Computed values

amorphous InGaZnO4 (quenching rate = 3 K/ps) with one O atom replaced by F
functional: r2SCAN
remark: a learned potential made the glass; not checked against measurements
standard deviation over sites of the reaction energy for filling the O vacancy from ½F2 (charge +2 when empty, +1 when filled, Fermi level at the CBM): 0.59 eV